Computed values

Q: What does r²SCAN shifted to the HSE06 gap give for monoclinic Nd₃Si₂S₈Br in C2/c (remark: 4f levels left out)?
A: The direct absorption edge (α = 1 μm⁻¹) is 3.89 eV, the theoretical excess of the optical onset over the energy gap is 0.23 eV, the direct absorption edge (α = 10 μm⁻¹) is 4.21 eV, the α at 589 nm (direct transitions only) is 0.00 per μm and the ideal solar cell efficiency for a 0.5 μm thick absorber with direct absorption only is 0.2 %.

Task: estimate the r²SCAN result for triclinic Am₃Si₂B₆O₁₆ in P-1.
Answer: dNN(B–O) 1.34 Å, dNN(Si–O) 1.62 Å and dNN(Am–O) 2.56 Å

Q: What does r²SCAN give for orthorhombic Ni-Ru-Al compound NiRu₃Al₄ in Pmmm?
A: The interband imaginary permittivity ε″ at 3 eV is 9.9 and the interband imaginary permittivity ε″ at 5 eV is 5.5.

Q: What does r²SCAN give for orthorhombic Ti-Pd-Pt compound TiPd₅Pt₆ in Immm?
A: The interband imaginary permittivity ε″ at 0.5 eV is 152, the interband imaginary permittivity ε″ at 0.75 eV is 95, the interband imaginary permittivity ε″ at 1 eV is 64, the interband imaginary permittivity ε″ at 1.25 eV is 48, the interband imaginary permittivity ε″ at 1.5 eV is 40 and the interband imaginary permittivity ε″ at 2 eV is 29.

Q: What does r²SCAN give for monoclinic lanthanum gold oxide (LaAu₂O₄) in C2/c?
A: The energy separation to the next valence band of the same spin is 1.14 eV.

Q: What does r²SCAN shifted to the HSE06 gap give for hexagonal CeHPo in P-6m2?
A: The theoretical excess of the optical onset over the energy gap is 0.19 eV, the direct absorption edge (α = 10 μm⁻¹) is 2.53 eV, the α at 589 nm (direct transitions only) is 0.00 per μm and the ideal solar cell efficiency for a 0.5 μm thick absorber with direct absorption only is 12.4 %.

Task: estimate the r²SCAN result for Y6Ni2Ga in Immm.
Answer: theoretical energy band gap 0.00 eV

Q: What does r²SCAN with spin–orbit coupling give for C4H4N2S2 in P21/c?
A: The VB spin splitting is 0.00 meV, the linear-in-k valence-band spin-splitting parameter is 0.00 eV Å, the spin splitting ΔCB is 0.00 meV and the k-linear conduction-band spin-splitting coefficient is 0.00 eV Å.

Q: What does r²SCAN give for orthorhombic Ti-Nb-Zn compound Ti₃NbZn₄ in Pmmm?
A: The mean net atomic charge of Ti from Bader analysis is 1.09 e, the mean net atomic charge of Nb from Bader analysis is 0.54 e and the mean net atomic charge of Zn from Bader analysis is -0.95 e.

Q: What does r²SCAN+rVV10 give for LaAgP2Se6 in P-31c?
A: The energy above the convex hull is 53 meV per atom, the cohesive energy (E_coh) is 3.73 eV atom⁻¹ and the density is 4.80 g/cm3.

Task: estimate the r²SCAN result for Cu4Zn3Al in I4/mmm.
Answer: interband imaginary permittivity ε″ at 0.5 eV 27, interband imaginary permittivity ε″ at 0.75 eV 5.4, interband imaginary permittivity ε″ at 1 eV 2.3, interband imaginary permittivity ε″ at 1.25 eV 1.3, interband imaginary permittivity ε″ at 1.5 eV 0.98 and interband imaginary permittivity ε″ at 2 eV 2.9

Task: estimate the r²SCAN+rVV10 result for monoclinic C₁₂H₁₆MgO₈ in P2₁/c.
Answer: main component Vzz of the EFG tensor at Mg -1.06 ×10²¹ V/m², η of the EFG at Mg 0.26, modulus of the magnesium nuclear quadrupole coupling e²Qq/h 5.09 MHz and highest zero-field quadrupole resonance frequency of the Mg nuclei 1.51 MHz